With HSE06 defect levels and relaxation energies in a Poisson and trap-rate device model, we obtain for threefold-coordinated oxygen vacancy adjacent to Si in 4.8 nm HfO2 on 3 nm SiO2 a memory window ΔV_th of 4.77 V, a log₁₀(t_ret/s) of 5.38 and a log10 of the erase time in seconds of -0.912.